DFT results

ordered PtSe0.5S0.5 [#77] by SCAN (remark: doubtful: it includes the strain energy of another functional's geometry) => excess enthalpy over a mechanical mixture of P42/m PtS and P42/m PtSe 31.95 meV/atom